- TiMoC(110) surface (space group I4_1md, #109), slab thickness = 4.5 Å: DFT-HSE06 calculated band gap 0.0 eV